Computed values

We ran DD-RSH-CAM on Re_Sc in monoclinic ScAl7N8 in Cm, #8 (an ordered alloy) (remark: spin-orbit coupling matters here, and is left out; less sure for a partly filled d or f shell; a charge may not be stable) and found that its (-1/-2) defect level above the top of the valence band is 5.73 eV and its (-1/-2) defect level below the bottom of the conduction band is 0.29 eV.
We ran hybrid DFT (HSE06) on interstitial Zn in alpha-GeTe in R3m (remark: a lower state may be missing; spin-orbit coupling matters here, and is left out; this method missed its lab check) and found that its (+2/0) defect level above the top of the valence band is 0.44 eV and its (+2/0) defect level below the bottom of the conduction band is 0.29 eV.
When H_O in tetragonal Zn2SnO4 (zinc orthostannate) in P4_122, #91 (on the 8d site with 3 Zn + 1 Sn neighbours at a mean 2.04 Å) is calculated with HSE06 + a hydrogenic model with r2SCAN's band mass (remark: the host's gap may be too narrow; this method missed its lab check), the (+1/0) defect level above the top of the valence band is 3.30 eV and the (+1/0) defect level below the bottom of the conduction band is 0.03 eV.
We ran DD-RSH-CAM on Mo_Nb in ferroelectric lithium niobate (remark: less sure for a partly filled d or f shell; a charge may not be stable) and found that its (+1/0) defect level above the top of the valence band is 4.04 eV, its (+1/0) defect level below the bottom of the conduction band is 2.26 eV, its (0/-1) defect level above the top of the valence band is 4.27 eV, its (0/-1) defect level below the bottom of the conduction band is 2.02 eV, its (-1/-2) defect level above the top of the valence band is 4.49 eV and its (-1/-2) defect level below the bottom of the conduction band is 1.80 eV.
We ran DD-r2SCAN on the Sn_Si–Va_O complex in alpha-quartz silica in P3_221, #154 (net spin 1 μB at charge -1 and 0 μB at charge -2) (remark: the same atoms are lower as another defect) and found that its (-1/-2) defect level above the top of the valence band is 9.08 eV and its (-1/-2) defect level below the bottom of the conduction band is 1.50 eV.
We ran HISS on Va_Mo in 2H-molybdenum disulfide (net spin 0 μB at charge 0 and 1 μB at charge -1) (remark: the spin is unsure; may be a broken-symmetry spin state; this method missed its lab check) and found that its (0/-1) defect level above the top of the valence band is 0.19 eV and its (0/-1) defect level below the bottom of the conduction band is 1.14 eV.
We ran hybrid DFT (HSE06) on Al substitutional at the Hf site of freestanding single-layer 1T-HfS2 (remark: depends on the cell's size; one charge is never the lowest in HSE06 (negative U); such values missed their lab check) and found that its (+1/0) defect level above the top of the valence band is 0.61 eV, its (+1/0) defect level below the bottom of the conduction band is 1.57 eV, its (+1/0) charge transition level relative to the vacuum level is -6.45 eV, its (0/-1) defect level above the top of the valence band is 0.28 eV, its (0/-1) defect level below the bottom of the conduction band is 1.90 eV and its (0/-1) charge transition level relative to the vacuum level is -6.78 eV.
When Cu on Mo's site in free-standing monolayer 2H-MoTe2 is calculated with hybrid DFT (HSE06) (remark: such values missed their lab check), the (0/-1) defect level above the top of the valence band is 0.86 eV, the (0/-1) defect level below the bottom of the conduction band is 0.71 eV and the (0/-1) charge transition level relative to the vacuum level is -4.36 eV.
We ran HISS on Co_Si in 4H-silicon carbide (on the hexagonal site of Si, net spin 0 μB at charge +1 and 1 μB at charge 0) (remark: this method missed its lab check) and found that its (+1/0) defect level above the top of the valence band is 0.85 eV and its (+1/0) defect level below the bottom of the conduction band is 2.83 eV.
When interstitial F next to interstitial O in diamond-cubic Ge in Fd-3m (in its lowest form at each charge) is calculated with hybrid DFT (HSE06), the (+1/-1) defect level above the top of the valence band is 0.20 eV, the pressure dependence of the (+1/-1) level above EV, d(ET − EV)/dP is -29 meV/GPa and the pressure coefficient of EC − ε(+1/-1) is 80 meV/GPa.
We ran DFT (r2SCAN) on Se on Si's site next to Se on Si's site in diamond cubic Si in Fd-3m (net spin 1 μB at charge +1 and 0 μB at charge 0) (remark: depends on the cell's size; this method missed its lab check) and found that its (+1/0) defect level above the top of the valence band is 0.65 eV and its (+1/0) defect level below the bottom of the conduction band is 0.12 eV.
We ran r2SCAN with HSE06 band edges on Ti_i in rock salt magnesium oxide (remark: a lower state may be missing; less sure for a partly filled d or f shell; an unsure finite-size correction; the host's gap may be too narrow) and found that its (+3/+2) defect level above the top of the valence band is 4.22 eV and its (+3/+2) defect level below the bottom of the conduction band is 2.32 eV.
When Mg adatom on free-standing monolayer 2H-WSe2 is calculated with dielectric-dependent range-separated hybrid r2SCAN (remark: such values missed their lab check), the (+1/0) defect level above the top of the valence band is 1.17 eV, the (+1/0) defect level below the bottom of the conduction band is 1.41 eV and the (+1/0) charge transition level relative to the vacuum level is -4.60 eV.
When interstitial Cr in cubic Sc2O3 in Ia-3 is calculated with r2SCAN with HSE06 band edges (remark: a lower state may be missing; less sure for a partly filled d or f shell; an unsure finite-size correction; the carriers may be the host's own; a charge may not be stable; the host's gap may be too narrow), the (+4/+3) defect level above the top of the valence band is 0.42 eV and the (+4/+3) defect level below the bottom of the conduction band is 5.27 eV.
We ran hybrid DFT (HSE06) on I_Te in monoclinic arsenic telluride (on the 4i site with 3 As neighbours at a mean 2.82 Å) (remark: a lower state may be missing; spin-orbit coupling matters here, and is left out; this method missed its lab check) and found that its (+1/-1) defect level above the top of the valence band is 0.43 eV and its (+1/-1) defect level below the bottom of the conduction band is 0.33 eV.
When a vacancy of As beside a vacancy of As in free-standing monolayer arsenene (buckled honeycomb) is calculated with r2SCAN+rVV10 (remark: the carrier is lower when delocalised; a lower state was found; such values missed their lab check), the (+1/0) defect level above the top of the valence band is -0.92 eV, the (+1/0) defect level below the bottom of the conduction band is 2.84 eV and the (+1/0) charge transition level relative to the vacuum level is -6.59 eV.
When La_i in CDO (SiCOH), CH3/Si = 2/3 (mean over cells' lowest sites) is calculated with r2SCAN+rVV10 on r2SCAN geometries (remark: not checked against measurements; the glass is a bond-switching model), the (+2/+1) defect level above the top of the valence band is 1.75 eV and the (+1/0) defect level above the top of the valence band is 4.96 eV.
When Mn_i in α-alumina is calculated with DD-RSH-CAM (remark: a lower state may be missing; less sure for a partly filled d or f shell; the host's gap may be too wide; this method missed its lab check), the (+1/-1) defect level above the top of the valence band is 8.82 eV, the (+1/-1) defect level below the bottom of the conduction band is 1.16 eV, the (-1/-2) defect level above the top of the valence band is 9.19 eV and the (-1/-2) defect level below the bottom of the conduction band is 0.79 eV.
When adjacent S vacancies in the same plane of free-standing monolayer 1T-SnS2 is calculated with rev-vdW-DF2 (remark: the same atoms are lower as another defect; such values missed their lab check), the (0/-1) defect level above the top of the valence band is 1.77 eV, the (0/-1) defect level below the bottom of the conduction band is -0.29 eV and the (0/-1) charge transition level relative to the vacuum level is -5.18 eV.
When Mn on Hf's site in HfZrO4 in Pc (an ordered alloy, in its lowest form at each charge) is calculated with DFT (r2SCAN) (remark: not checked against measurements), the (-1/-2) defect level above the top of the valence band is 2.35 eV, the pressure dependence of the (-1/-2) level above EV, d(ET − EV)/dP is 39 meV/GPa and the pressure coefficient of EC − ε(-1/-2) is -25 meV/GPa.
When O_P in cubic In4AsP3 in P-43m, #215 (an ordered alloy) is calculated with G0W0 from r2SCAN + r2SCAN+rVV10 relaxation energies (remark: a charge may not be stable; not converged with the cell's size; not checked against measurements), the (+1/0) defect level above the top of the valence band is 1.06 eV and the (0/-1) defect level above the top of the valence band is 1.10 eV.
When B_Si in hafnon (hafnium silicate) is calculated with r2SCAN with HSE06 band edges + a polaron self-interaction correction (remark: a charge may not be stable; the host's gap may be too narrow; the carriers probably lie mostly on the host's atoms; this method missed its lab check), the (0/-1) defect level above the top of the valence band is 1.56 eV and the (0/-1) defect level below the bottom of the conduction band is 5.69 eV.
When the Mn_Ga–Va_Ga complex in wurtzite gallium nitride in P6_3mc, #186 (net spin 5 μB at charge 0 and 4 μB at charge -1) is calculated with DFT (r2SCAN) (remark: the spin is unsure; this method missed its lab check), the (0/-1) defect level above the top of the valence band is 0.97 eV and the (0/-1) defect level below the bottom of the conduction band is 1.40 eV.
When Ta_Ge in cristobalite-like germanium diselenide in I-42d, #122 is calculated with r2SCAN+rVV10 with HSE06 band edges (remark: spin-orbit coupling matters here, and is left out; less sure for a partly filled d or f shell; this method missed its lab check), the (+1/0) defect level above the top of the valence band is 1.09 eV and the (+1/0) defect level below the bottom of the conduction band is 1.28 eV.